Q: What does r2SCAN meta-GGA give for Ta2MoRh (P4/mmm)?
A: The crystal density is 14.31 g cm⁻³, the mean nearest-neighbour (NN) spacing is 2.757 Å, the lattice parameter along the a axis is 3.218 Å, the c is 6.283 Å and the mean distance between the rhodium site and the 8 closest atoms is 2.780 Å.

Task: estimate the DFT (PBEsol) result for Zr2Hf3Ir (R-3m) (remark: without LO-TO splitting).
Answer: highest Γ-point phonon frequency 218 cm⁻¹